Relaxed structures from a DFT study of Zn on Ga's site at the P core of the 30° Shockley partial in GaP (F-43m)

They can include metastable forms and reference structures, such as a clean host or a free molecule. Learned potentials proposed many of the starting structures, and made any amorphous part.

The defect in the dipole's cell (Ga287P288Zn, charge -1), relaxed in r2SCAN:
576
Lattice="20.6184 -18.908 0.9328 19.5518 18.908 -0.8187 0 0 15.4207" pbc="T T T"
P 12.014 9.045 -0.346
Ga 27.621 9.833 -0.273
P 16.528 5.891 -0.178
Ga 25.438 6.672 -0.195
P 18.738 9.03 -0.156
P 25.41 9.029 -0.199
Ga 14.259 9.823 -0.225
P 14.286 12.19 -0.198
P 21.067 2.741 -0.068
Ga 16.577 3.529 -0.117
Ga 23.283 3.528 -0.092
P 23.221 5.887 -0.144
Ga 18.758 6.67 -0.145
Ga 20.965 9.813 -0.149
P 20.968 12.173 -0.115
Ga 16.528 12.97 -0.125
Ga 23.189 12.959 -0.141
P 23.212 15.317 -0.067
Ga 21.175 0.382 0.043
P 16.593 15.331 -0.041
Ga 18.834 16.132 -0.015
P 12.45 -0.454 0.121
Ga 14.591 0.375 0.057
Ga 25.827 -2.746 0.229
Ga 12.5 -2.785 0.289
P 28.168 -6.669 0.387
P 30.426 -3.448 0.389
Ga 10.316 -6.047 0.455
Ga 30.408 -5.835 0.48
P 10.351 -3.739 0.464
P 8.07 -6.737 0.574
Ga 5.865 -2.788 0.692
Ga 32.695 -2.701 0.827
P 5.892 -0.414 0.838
Ga 3.753 0.423 0.939
P 39.643 -0.407 1.062
Ga 37.441 0.395 1.119
P 32.869 -0.355 1.229
P 4.059 2.773 1.158
Ga 6.335 3.537 1.215
P 6.386 5.902 1.319
Ga 33.165 3.605 1.442
P 33.2 5.954 1.478
Ga 8.642 6.662 1.494
P 9.205 -0.606 1.634
P 10.98 2.686 1.607
P 30.953 2.887 1.61
Ga 28.758 6.731 1.612
P 28.743 9.075 1.633
Ga 10.894 9.859 1.556
Ga 13.204 3.518 1.717
P 13.158 5.886 1.652
P 26.559 5.901 1.724
Ga 15.394 6.672 1.734
P 15.384 9.037 1.715
Ga 24.299 9.811 1.738
P 17.718 2.744 1.834
P 24.404 2.746 1.839
Ga 19.94 3.527 1.847
Ga 26.613 3.539 1.777
P 19.882 5.886 1.791
Ga 22.105 6.669 1.783
P 22.078 9.028 1.774
Ga 17.619 9.818 1.769
P 17.636 12.18 1.804
P 24.294 12.167 1.768
Ga 19.867 12.968 1.823
P 28.888 -0.39 1.883
Ga 24.533 0.387 1.936
P 19.918 15.329 1.905
Ga 22.145 16.129 1.888
P 15.655 -0.402 2.031
P 22.322 -0.404 1.971
Ga 11.314 0.354 1.973
Ga 17.858 0.388 1.991
P 18.011 -16.143 2.122
Ga 20.235 -15.345 2.09
P 20.233 -3.545 2.105
Ga 15.774 -2.758 2.134
Ga 22.455 -2.761 2.108
P 20.298 -12.984 2.164
Ga 15.864 -12.181 2.222
Ga 22.53 -12.199 2.174
P 15.868 -9.826 2.245
P 22.551 -9.836 2.202
Ga 24.788 -9.054 2.245
Ga 18.088 -9.043 2.203
P 18.067 -6.686 2.186
P 24.779 -6.691 2.219
Ga 20.289 -5.902 2.171
P 13.575 -3.571 2.225
P 26.973 -3.535 2.198
Ga 29.205 -2.709 2.239
Ga 30.941 0.629 2.242
Ga 13.615 -5.922 2.267
Ga 27.015 -5.897 2.288
Ga 9.193 -2.886 2.315
P 29.279 -9.862 2.391
Ga 11.419 -9.072 2.373
P 11.405 -6.726 2.401
P 31.533 -6.667 2.442
Ga 6.957 -5.959 2.515
P 6.975 -3.611 2.567
Ga 7.218 0.38 2.638
Ga 33.786 -5.912 2.652
P 33.839 -3.548 2.736
Ga 36.105 -2.777 2.828
P 2.725 -0.409 2.869
Ga 0.531 0.402 2.923
P 36.339 -0.418 3.03
Ga 34.146 0.363 3.126
P 7.498 2.705 3.135
P 34.248 2.754 3.327
Ga 32.097 6.723 3.426
Ga 9.784 3.436 3.462
Ga 29.885 3.697 3.549
P 9.773 5.831 3.453
P 29.858 6.02 3.54
P 12.014 9.041 3.51
Ga 12.012 6.658 3.554
Ga 14.256 9.825 3.631
Ga 27.633 9.836 3.579
P 14.346 2.737 3.693
P 27.726 2.758 3.698
Ga 16.581 3.523 3.743
P 16.525 5.886 3.678
P 23.228 5.89 3.709
Ga 18.757 6.668 3.711
Ga 25.445 6.682 3.657
P 18.739 9.03 3.698
P 25.417 9.039 3.655
Ga 20.968 9.816 3.706
P 14.278 12.194 3.66
P 20.98 12.179 3.739
Ga 16.52 12.969 3.734
Ga 23.205 12.969 3.712
Ga 27.801 0.374 3.826
P 21.073 2.743 3.784
Ga 23.286 3.53 3.761
P 16.575 15.331 3.824
P 23.258 15.334 3.784
Ga 18.814 16.129 3.845
P 19.007 -0.403 3.909
P 25.605 -0.404 3.903
Ga 14.471 0.384 3.925
Ga 21.21 0.386 3.891
P 21.332 -16.138 4.013
Ga 23.573 -15.342 4.023
Ga 19.114 -2.76 4.025
P 12.229 -0.421 4.033
Ga 16.904 -15.349 4.066
P 16.962 -12.984 4.133
P 23.642 -12.98 4.106
Ga 19.185 -12.196 4.1
P 19.2 -9.834 4.127
Ga 21.428 -9.05 4.126
P 21.411 -6.689 4.107
Ga 16.954 -5.907 4.117
Ga 23.643 -5.909 4.132
P 16.903 -3.551 4.056
P 23.588 -3.55 4.059
Ga 12.443 -2.772 4.136
Ga 25.816 -2.755 4.092
Ga 25.887 -12.202 4.168
P 25.916 -9.833 4.187
Ga 14.76 -9.053 4.186
P 14.741 -6.702 4.177
P 28.172 -6.666 4.242
P 30.441 -3.444 4.239
P 12.547 -9.844 4.269
Ga 28.161 -9.045 4.291
Ga 10.264 -5.9 4.318
Ga 30.413 -5.833 4.332
P 10.223 -3.514 4.333
P 8.063 -6.72 4.429
Ga 5.939 -2.79 4.54
P 6.181 -0.422 4.641
Ga 32.732 -2.733 4.669
Ga 31.009 0.625 4.724
Ga 3.939 0.395 4.755
P 39.577 -0.409 4.937
Ga 37.378 0.398 5.005
P 4.09 2.759 5.002
P 33.06 -0.412 5.074
Ga 6.353 3.527 5.059
P 6.395 5.896 5.162
Ga 33.185 3.61 5.278
P 33.208 5.957 5.335
Ga 8.647 6.658 5.344
P 30.988 2.871 5.427
Ga 10.894 9.86 5.41
P 10.941 2.67 5.497
P 13.148 5.873 5.513
Ga 28.754 6.738 5.492
P 28.742 9.081 5.497
Ga 13.192 3.5 5.591
Ga 26.605 3.544 5.613
P 19.884 5.887 5.645
P 26.555 5.906 5.58
Ga 15.39 6.664 5.591
Ga 22.107 6.668 5.636
P 15.382 9.031 5.569
P 22.078 9.027 5.629
Ga 17.619 9.814 5.623
Ga 24.299 9.807 5.594
P 24.29 12.163 5.629
P 29.064 -0.34 5.728
P 17.727 2.745 5.688
P 24.398 2.747 5.695
Ga 19.948 3.527 5.701
P 17.639 12.177 5.656
Ga 19.87 12.967 5.674
P 19.925 15.33 5.749
Ga 22.153 16.135 5.727
P 15.674 -0.407 5.825
P 22.303 -0.407 5.843
Ga 17.876 0.388 5.809
Ga 24.504 0.387 5.817
Ga 20.224 -15.343 5.949
P 17.997 -16.141 5.981
P 20.292 -12.981 6.022
Ga 22.524 -12.191 6.032
P 18.067 -6.687 6.048
Ga 20.289 -5.904 6.03
P 13.577 -3.57 6.043
P 20.232 -3.547 5.968
Ga 15.78 -2.764 5.971
Ga 22.453 -2.763 5.968
Ga 11.181 0.359 6.033
Ga 15.87 -12.181 6.077
P 15.871 -9.827 6.106
P 22.551 -9.829 6.058
Ga 18.09 -9.044 6.061
Ga 24.789 -9.047 6.102
P 24.785 -6.682 6.074
Ga 13.619 -5.925 6.104
Ga 27.024 -5.883 6.142
P 26.995 -3.517 6.05
Ga 29.234 -2.677 6.087
P 29.281 -9.866 6.242
Ga 11.42 -9.077 6.197
P 11.409 -6.73 6.194
P 31.53 -6.666 6.299
Ga 6.953 -5.97 6.382
Ga 9.162 -2.889 6.383
Ga 33.781 -5.909 6.517
P 6.951 -3.624 6.461
P 33.826 -3.545 6.614
Ga 36.088 -2.766 6.695
P 2.765 -0.401 6.657
Ga 0.562 0.403 6.729
Ga 7.085 0.407 6.69
P 36.268 -0.402 6.928
Ga 34.058 0.421 7.049
P 7.465 2.738 7.013
P 9.159 -0.597 7.062
P 34.236 2.786 7.194
P 9.766 5.846 7.312
Ga 32.089 6.729 7.281
Ga 9.767 3.458 7.351
Ga 29.893 3.594 7.384
P 29.873 5.952 7.387
Ga 12.009 6.663 7.414
P 12.015 9.044 7.364
Ga 27.622 9.832 7.437
P 27.708 2.774 7.543
P 16.532 5.894 7.534
Ga 25.439 6.673 7.515
P 25.411 9.03 7.512
Ga 14.259 9.822 7.486
P 14.286 12.189 7.512
Ga 27.879 0.421 7.62
P 14.371 2.74 7.551
P 21.069 2.741 7.643
Ga 16.594 3.536 7.597
Ga 23.284 3.529 7.619
P 23.222 5.888 7.566
Ga 18.762 6.672 7.566
P 18.739 9.032 7.554
Ga 20.967 9.815 7.561
P 20.97 12.175 7.595
Ga 16.528 12.969 7.585
Ga 23.192 12.96 7.569
P 23.214 15.32 7.642
P 25.666 -0.392 7.731
P 16.593 15.331 7.669
Ga 18.835 16.132 7.695
P 12.473 -0.442 7.837
P 18.969 -0.401 7.771
Ga 14.628 0.392 7.758
Ga 21.18 0.383 7.754
P 21.341 -16.139 7.858
Ga 16.903 -15.345 7.929
Ga 23.583 -15.345 7.867
P 16.886 -3.545 7.913
P 23.597 -3.543 7.913
Ga 19.101 -2.758 7.881
Ga 25.827 -2.746 7.94
P 16.962 -12.982 7.993
P 23.645 -12.983 7.952
Ga 19.185 -12.194 7.959
Ga 25.892 -12.211 8.018
P 19.203 -9.833 7.985
P 25.917 -9.839 8.039
Ga 14.749 -9.049 8.041
Ga 21.431 -9.048 7.983
P 14.725 -6.694 8.033
P 21.417 -6.687 7.964
Ga 16.943 -5.903 7.973
Ga 23.648 -5.904 7.986
Ga 12.499 -2.806 7.989
P 12.527 -9.823 8.126
Ga 28.16 -9.048 8.143
P 28.168 -6.668 8.096
P 30.426 -3.447 8.098
Ga 10.319 -6.054 8.166
Ga 30.408 -5.835 8.189
P 10.348 -3.741 8.176
P 8.071 -6.736 8.285
Ga 5.868 -2.788 8.405
Ga 32.694 -2.701 8.537
P 5.914 -0.411 8.544
Ga 3.766 0.423 8.644
P 39.644 -0.407 8.774
Ga 37.441 0.395 8.831
P 32.869 -0.355 8.94
P 4.063 2.773 8.867
Ga 6.338 3.539 8.936
P 6.387 5.905 9.028
Ga 33.164 3.605 9.153
P 33.201 5.954 9.189
Ga 8.642 6.668 9.205
P 9.227 -0.597 9.326
P 10.984 2.691 9.334
P 30.953 2.887 9.32
Ga 28.758 6.732 9.322
P 28.744 9.077 9.344
Ga 10.895 9.861 9.266
Ga 13.21 3.524 9.442
P 13.16 5.89 9.365
P 26.559 5.902 9.435
Ga 15.397 6.674 9.447
P 15.385 9.039 9.426
Ga 24.301 9.813 9.449
P 17.722 2.746 9.549
Ga 26.614 3.54 9.487
P 19.883 5.888 9.502
Ga 22.107 6.67 9.494
P 22.08 9.03 9.485
Ga 17.621 9.819 9.48
P 17.637 12.182 9.515
P 24.297 12.17 9.479
Ga 19.868 12.969 9.534
P 28.888 -0.39 9.594
Ga 24.533 0.388 9.648
P 24.405 2.747 9.55
Ga 19.943 3.528 9.559
P 19.92 15.33 9.615
Ga 22.148 16.13 9.599
P 15.656 -0.398 9.738
P 22.322 -0.404 9.684
Ga 11.334 0.36 9.712
Ga 17.86 0.389 9.697
P 18.012 -16.143 9.832
Ga 20.235 -15.345 9.801
P 20.233 -3.544 9.818
Ga 15.775 -2.756 9.84
Ga 22.456 -2.761 9.82
P 20.298 -12.984 9.876
Ga 15.864 -12.181 9.933
Ga 22.53 -12.199 9.886
P 22.551 -9.836 9.913
Ga 18.088 -9.043 9.914
P 18.067 -6.686 9.898
P 24.779 -6.69 9.93
Ga 20.29 -5.902 9.882
P 13.574 -3.566 9.931
P 26.973 -3.535 9.909
Ga 29.205 -2.709 9.95
P 15.868 -9.826 9.957
Ga 24.788 -9.054 9.956
Ga 13.614 -5.919 9.972
Ga 27.015 -5.897 9.999
Ga 9.198 -2.881 10.032
Ga 30.941 0.629 9.953
P 29.279 -9.859 10.097
Ga 11.419 -9.068 10.085
P 11.404 -6.72 10.116
P 31.534 -6.665 10.152
Ga 6.961 -5.956 10.227
P 6.979 -3.606 10.278
Ga 33.786 -5.911 10.362
P 33.84 -3.548 10.446
Ga 7.23 0.394 10.351
Ga 36.105 -2.777 10.538
P 2.736 -0.408 10.576
Ga 0.539 0.402 10.631
P 36.338 -0.418 10.74
Ga 34.146 0.363 10.837
P 7.512 2.716 10.845
P 34.249 2.754 11.037
Ga 32.097 6.725 11.137
Ga 9.804 3.456 11.207
P 9.772 5.848 11.156
P 12.016 9.047 11.219
Ga 29.885 3.697 11.259
P 29.858 6.021 11.251
Ga 12.012 6.665 11.269
Ga 14.258 9.828 11.342
Ga 27.634 9.84 11.29
P 14.345 2.739 11.41
P 27.726 2.758 11.408
P 16.526 5.888 11.39
P 23.228 5.891 11.42
Ga 18.757 6.67 11.422
Ga 25.446 6.683 11.368
P 18.74 9.032 11.409
P 25.418 9.041 11.366
Ga 20.969 9.818 11.416
P 14.279 12.197 11.37
P 20.981 12.18 11.449
Ga 16.521 12.971 11.445
Ga 23.206 12.971 11.424
Ga 27.801 0.374 11.537
P 21.072 2.744 11.496
Ga 16.575 3.525 11.456
Ga 23.286 3.53 11.472
P 16.576 15.332 11.534
P 23.259 15.335 11.494
P 19 -0.401 11.621
P 25.605 -0.405 11.614
Ga 14.45 0.378 11.628
Ga 21.205 0.386 11.601
Ga 18.816 16.13 11.555
P 21.334 -16.138 11.722
Ga 23.575 -15.343 11.735
Ga 19.109 -2.758 11.735
P 12.234 -0.402 11.747
Ga 16.904 -15.348 11.777
P 16.963 -12.984 11.844
P 23.644 -12.981 11.816
Ga 19.185 -12.195 11.811
P 19.2 -9.833 11.839
Ga 21.428 -9.049 11.837
P 21.411 -6.689 11.819
Ga 16.951 -5.902 11.826
Ga 23.643 -5.909 11.843
P 16.898 -3.547 11.767
P 23.587 -3.55 11.77
Ga 25.816 -2.755 11.803
Ga 12.444 -2.736 11.837
Ga 25.889 -12.203 11.881
P 25.918 -9.834 11.897
Ga 14.759 -9.047 11.896
P 14.737 -6.695 11.887
P 30.441 -3.444 11.949
P 12.546 -9.842 11.98
Ga 28.162 -9.045 12.001
P 28.172 -6.665 11.952
Ga 10.262 -5.879 12.032
Ga 30.414 -5.832 12.043
P 8.065 -6.715 12.141
P 10.224 -3.493 12.054
Ga 5.941 -2.787 12.255
Ga 32.732 -2.732 12.379
P 6.194 -0.422 12.352
Ga 31.009 0.625 12.434
Ga 3.951 0.395 12.466
P 39.58 -0.408 12.644
Ga 37.381 0.398 12.713
P 4.093 2.759 12.712
P 33.06 -0.411 12.784
Ga 6.356 3.522 12.774
P 6.399 5.895 12.872
Ga 33.185 3.61 12.988
P 33.208 5.958 13.044
P 30.988 2.871 13.137
Ga 8.65 6.662 13.054
Ga 10.895 9.862 13.121
P 10.928 2.663 13.184
P 13.151 5.877 13.222
Ga 28.753 6.74 13.202
P 28.742 9.083 13.207
Ga 13.15 3.499 13.292
Ga 26.604 3.544 13.324
P 26.555 5.906 13.29
Ga 15.387 6.667 13.301
Ga 22.106 6.667 13.347
P 15.383 9.034 13.279
P 22.077 9.026 13.339
Ga 17.619 9.816 13.333
Ga 24.298 9.807 13.304
P 24.289 12.162 13.34
P 29.064 -0.341 13.439
P 17.723 2.745 13.399
P 24.397 2.747 13.406
Ga 19.943 3.526 13.412
P 19.883 5.886 13.356
P 17.64 12.178 13.366
Ga 19.871 12.968 13.384
Ga 22.154 16.136 13.438
P 15.659 -0.402 13.538
Ga 17.86 0.387 13.521
Ga 24.501 0.387 13.528
P 19.926 15.33 13.46
P 22.3 -0.406 13.554
P 17.998 -16.141 13.691
Ga 20.225 -15.343 13.659
P 20.293 -12.981 13.731
Ga 22.526 -12.192 13.742
Ga 20.287 -5.903 13.74
P 20.228 -3.545 13.678
Ga 15.768 -2.757 13.681
Ga 22.45 -2.763 13.678
Zn 11.162 0.363 13.737
Ga 15.869 -12.178 13.787
P 15.87 -9.823 13.816
P 22.552 -9.829 13.768
Ga 18.089 -9.042 13.772
Ga 24.79 -9.047 13.813
P 18.065 -6.684 13.758
P 24.786 -6.682 13.785
Ga 13.615 -5.911 13.813
P 13.567 -3.559 13.752
P 26.995 -3.518 13.761
Ga 29.234 -2.677 13.798
Ga 11.418 -9.07 13.906
P 11.406 -6.724 13.904
Ga 27.025 -5.885 13.853
P 29.281 -9.863 13.952
P 31.531 -6.664 14.009
Ga 6.951 -5.967 14.093
Ga 9.153 -2.849 14.111
Ga 33.782 -5.908 14.227
P 6.952 -3.626 14.173
P 33.827 -3.544 14.325
Ga 36.089 -2.766 14.405
P 2.766 -0.401 14.365
Ga 0.564 0.402 14.436
Ga 7.094 0.386 14.418
P 36.269 -0.402 14.637
P 7.461 2.728 14.723
P 9.163 -0.578 14.8
Ga 34.059 0.421 14.759
P 34.236 2.786 14.903
Ga 9.768 3.456 15.02
P 9.763 5.848 15.024
Ga 32.089 6.73 14.99
Ga 29.892 3.594 15.094
P 29.873 5.952 15.097
Ga 12.006 6.663 15.118
P 14.357 2.73 15.249
Ga 27.878 0.421 15.33
P 27.709 2.774 15.253
P 25.665 -0.393 15.44
P 18.962 -0.4 15.481
P 21.341 -16.139 15.568
Ga 16.904 -15.344 15.639
Ga 23.583 -15.346 15.577
P 16.881 -3.542 15.622
P 23.597 -3.543 15.622
Ga 19.096 -2.757 15.591
P 16.962 -12.981 15.702
P 23.647 -12.983 15.662
Ga 19.185 -12.194 15.668
Ga 25.894 -12.213 15.726
P 19.203 -9.833 15.694
P 25.918 -9.841 15.75
Ga 21.431 -9.048 15.693
P 14.722 -6.689 15.742
P 21.416 -6.687 15.673
Ga 16.939 -5.9 15.683
Ga 23.648 -5.904 15.696
P 12.526 -9.823 15.834
Ga 14.748 -9.044 15.751
Ga 28.161 -9.049 15.855
